clean Si(001)-2×1, band of the bend of SiH bonded to Ge and two Si (2 modes per cell) at the reacting site after the step SiH2Cl2(g) → SiHCl2* + H* (at the two atoms of one dimer (bare Si and bare Ge)), 2.4 nm² cell / DFT-PBEsol (remark: the product may have lower forms) / harmonic wavenumber (intensity-weighted mean): 580 cm-1
a-SiO2 with 4.1 surface OH sites per nm², band of the O-H stretch of weakly hydrogen-bonded OH bonded to Si (2 modes per cell) at the reacting site after the step O-H* + O-MoCl4* → (O)2MoCl3* + HCl (earlier: MoCl5 binds at O-H and loses Cl as HCl), 1.5 nm² surface cell / r2SCAN+rVV10 (remark: such values missed their lab check in r2SCAN+rVV10; one small patch, and a learned potential made the glass; the product may have lower forms) / harmonic wavenumber (intensity-weighted mean): 3700 cm-1 / harmonic wavenumber with D in place of H: 2697 cm-1